Computed values

[scalar-relativistic ωB97M-V] isolated neutral C–F atom pair, collision treated classically, repulsive wall only, lowest state found, as a function of relative translational energy (remark: not checked against measurements): momentum transfer cross-section σmt at a collision energy of 100 eV = 1.17 Å², momentum transfer cross-section σmt at a collision energy of 300 eV = 0.660 Å², momentum transfer cross-section σmt at a collision energy of 1000 eV = 0.258 Å², momentum transfer cross-section σmt at a collision energy of 3000 eV = 0.0853 Å²
[scalar-relativistic r²SCAN] neutral Tl atom interacting with a second neutral Tl atom in vacuum, lowest electronic state found, relative to the separated-atom limit (remark: not checked against measurements; lacks spin-orbit coupling, which matters here): interaction potential at an internuclear distance of 1.2 Å = 176.9 eV, interaction potential at an internuclear distance of 1.3 Å = 116.4 eV, interaction potential at an internuclear distance of 1.4 Å = 75.99 eV, interaction potential at an internuclear distance of 1.5 Å = 49.46 eV, interaction potential at an internuclear distance of 1.6 Å = 32.10 eV, interaction potential at an internuclear distance of 1.8 Å = 13.15 eV
[r²SCAN + T-matrix and Boltzmann transport] 4H-SiC, Si vacancy, 4H phase, silicon k position, q = +2, orientation-averaged, no scattering by free electrons or holes (remark: this method missed its lab check on dopants that give free carriers; the defect's scattering is probably a little low; the change in the bonds probably reaches beyond the atoms calculated; rough, as it's largely extrapolated to long waves; rough, as its electronic state depends on the k-points; a lower structure may have been missed; this charge state may not be the stable one; sensitive to a small gap between the defect's levels): phononic thermal conductivity at room temperature with 1 × 10²¹ defects per cubic centimetre = 48.1 W/m-K
[rev-vdW-DF2//r²SCAN+rVV10] Cl-adsorbed W(110) (θ = 1.2 Cl/nm², initially adsorbate-free surface), reaction HCl(g) → Cl(surface) + 1/2 H2(g), periodic surface cell, 0.85 nm² in area (remark: r2SCAN+rVV10 missed its lab check): average reaction energy from zero to this coverage = -1.96 eV
[CCSD(T)//ωB97X-D3(BJ)] the gas-phase ion-pair formation e⁻ + CuCl(NH3) → Cu(NH3)⁺ + Cl⁻ + e⁻ (remark: not checked against measurements): 0 K thermochemical limit for the reaction = 7.27 eV
[r²SCAN+rVV10] β-Si3N4(0001) with 6.0 NH2 and 6.0 NH per nm², etch step (*N)2(*NH)Si(NH2) + H2O(g) → (*N)2Si(NH2)(OH)···*NH2 (H2O adding across the Si-N back bond (to *NH)), 1.50 nm² cell: length of the Si–O bond formed in the reaction, in the product geometry = 1.75 Å, length of the N–H bond formed in the reaction, in the product geometry = 1.03 Å
[B3LYP-D4/C-PCM] intermediate in the aqueous cleavage of the Si-C bond of Si(OH)3-CH2SiH3 (a cluster model of SiC or SiCO) by OH⁻, 1 further explicit water, etchant at 1 mol/L, associative path; at this point: adduct: Si–C distance to the leaving group = 1.895 Å
[CCSD(T)//ωB97X-D3(BJ)] the gas-phase dissociative ionization e⁻ + ZnClBr → ZnBr⁺ + Cl + 2 e⁻ (remark: not checked against measurements): 0 K thermochemical limit for the reaction = 13.08 eV
[r²SCAN + T-matrix and Boltzmann transport] ZnSe, Be on the Zn site (Be_Zn), uncharged defects at 1E20/cm3, 300 K, relaxation-time approx. (remark: this method missed its lab check; a lower structure may have been missed; this charge state may not be the stable one): phonon frequency at 50% cumulative lattice thermal conductivity = 1.3 THz, phonon mean free path ℓ at which the normalised accumulated κ is 50% = 130 nm
[r2SCAN] amorphous InGaZnO_x (In/Ga/Zn molar ratio 5/1/3), In atom (bonded to 6 O; 3.81 Å from the defect) at an O vacancy (charge 0; the missing O was bonded to 3 In and 1 Zn; nearest metals In at 1.7 Å, In at 1.8 Å, In at 2.7 Å, Zn at 2.7 Å and In at 3.6 Å) (remark: not checked against measurements; a learned potential made the glass; with the core hole its sign may differ): initial-state In 1s core-level shift (CLS) from the mean In binding energy in the defect-free film = 0.17 eV, In 1s binding energy shift in the initial-state approximation, relative to the same atom without the defect = -0.01 eV
[harmonic transition-state theory on optB88-vdW//rev-vdW-DF2] *CH3C(O)CHC(CH2)O + *O → *CH2C(O)CHC(CH2)O + *OH on Mo(321) (remark: the same calculation in rev-vdW-DF2 missed its lab check on barriers): log₁₀(k1/s⁻¹), forward step, per site with θ = 1 for each adsorbed reactant, T = 200 °C = -1.4, log₁₀(k1/s⁻¹), forward step, per site with θ = 1 for each adsorbed reactant, T = 300 °C = 1.1, log₁₀(k1/s⁻¹), forward step, per site with θ = 1 for each adsorbed reactant, T = 400 °C = 2.9, base-10 logarithm of the per-site reverse rate constant in s⁻¹ at 300 °C and unit coverages = 4.6
[vdW-DF2] atomic F adsorbed on Ru(0001), with a full layer of H in fcc hollows, coverage 0.99 per nm² (remark: at best metastable, as a reacted form is lower in r2SCAN+rVV10): shortest bond from adsorbate F to surface Ru = 2.03 Å
[transition-state theory on r²SCAN+rVV10] GaN(10-10) with NH2 on every surface Ga and H on every surface N, one per atom, reaction N-H* + HfCl4 → N-HfCl3* + HCl (first ligand exchange), slab model with a 0.99 nm² lateral cell (remark: this method missed its lab check on barriers; a higher saddle may lie on the way; the products lie above the transition state): log10[k(100 °C)/s⁻¹], starting from the adsorbed state = 0.2, log10[k(200 °C)/s⁻¹], starting from the adsorbed state = 2.7, log10[k(300 °C)/s⁻¹], starting from the adsorbed state = 4.4, log10[k(400 °C)/s⁻¹], starting from the adsorbed state = 5.6
[r²SCAN+rVV10//rev-vdW-DF2] the reaction CH2CHC* → CHCHC* + H* on Co/Si-terminated CoSi(100) (remark: the same calculation in rev-vdW-DF2 missed its lab check; the saddle is mainly another motion than the bond's breaking; the slab's lower magnetic state isn't used): activation energy (Ea) relative to the adsorbed reactant state = 0.85 eV
[r2SCAN] V2AlC (P63/mmc, #194), vacancy-assisted Co migration, on the Al sublattice, in a pair with one Al vacancy: local magnetic moment on Co in the most stable configuration = 1.82 Bohr magnetons, ground-state relaxation volume = -2.8 Å^3, shortest Co–V interatomic distance in the most stable configuration = 2.71 Å, shortest Co–Al interatomic distance in the most stable configuration = 2.79 Å
[r2SCAN] amorphous InGaZnO4, O atom (bonded to 1 In, 2 Ga and 1 Zn; 3.63 Å from the defect) at interstitial H (charge -1; as a hydroxyl; nearest metals Zn at 2.4 Å, Ga at 2.7 Å, In at 2.8 Å, In at 2.9 Å and Zn at 3.3 Å) (remark: such values missed their lab check; a learned potential made the glass; metals trap two of the electrons, and in HSE06 such forms are almost never as stable as charge +1; includes a lasting rearrangement of the glass): ¹⁷O C_Q = 2.44 MHz, quadrupole asymmetry parameter η = 0.60